First-principles data

1. Na2PdC2 (space group P-3m1), -1.2% uniaxial strain along [0001]: PET-MAD-S 1.6+D3(BJ) (machine-learned potential) strain energy 2.983 meV atom⁻¹, σ (uniaxial, tension positive) -4.617 GPa
2. orthorhombic In<sub>2</sub>TeS (space group Pmn2<sub>1</sub>), uniaxially strained by +2.4% along [001], zero transverse strain: DFT-PBEsol strain energy 5.082 meV atom⁻¹, σ (uniaxial, tension positive) 2.357 GPa
3. cubic Sr<sub>2</sub>AlNbO<sub>6</sub> (space group Fm-3m), biaxially strained by -1% in the (110) plane: DFT-r2SCAN strain energy 2.942 meV atom⁻¹, avg. in-plane stress (+ = tension) -4.060 GPa
4. 2H-WS<sub>2</sub>, [1-100] axis strained uniaxially by +1%: GFN1-xTB (tight binding) (remark: doubtful: it relaxed to a cell whose proportions differ from the given one's by over 8%) strain energy 1.015 meV atom⁻¹, σ (uniaxial, tension positive) 1.873 GPa
5. rhombohedral GaAlN<sub>2</sub> (space group R-3m), [0001] axis strained uniaxially by +2.25%: DFT-r2SCAN strain energy 8.269 meV atom⁻¹, σ (uniaxial, tension positive) 13.62 GPa
6. MgAg2SnSe4 (space group P-42m), +3% uniaxial strain along [001], other dimensions held: DFT-r2SCAN strain energy 4.676 meV atom⁻¹, σ (uniaxial, tension positive) 1.794 GPa
7. hexagonal GaBNAs (space group P-6m2), biaxially strained by -2% in the (0001) plane: rev-vdW-DF2 strain energy 21.76 meV atom⁻¹, avg. in-plane stress (+ = tension) -11.19 GPa
8. rhombohedral CdB<sub>2</sub>PbO<sub>6</sub> (space group R-3), biaxially strained by +1.2% in the (10-10) plane: DFT-PBEsol strain energy 1.849 meV atom⁻¹, avg. in-plane stress (+ = tension) 2.165 GPa